Simulation summary

Within r2SCAN + spin-orbit coupling, Fe6ZnGe in P-6m2, #187 is found to have a magnetocrystalline anisotropy constant of -0.68 MJ/m³, a MCA energy of -0.069 meV per magnetic atom and a spin contribution to the magnetization of 1.82 T.